DFT results

Task: estimate the HSE06 (partly with r²SCAN force constants) + T-matrix and Boltzmann transport result for W on Ge's site in diamond-cubic Ge (space group Fd-3m) (neutral, 2 unpaired electrons, 1e20 defects/cm³, 300 K, relaxation-time approximation) (remark: the same calculation in r2SCAN missed its lab check; leaves out scattering by the defect's spin or reorientation; from a small supercell, whose images affect the defect strongly).
Answer: phonon frequency (below which 50% of the heat is carried) 0.98 THz and phonon mean free path (below which 50% of the heat is carried) 910 nm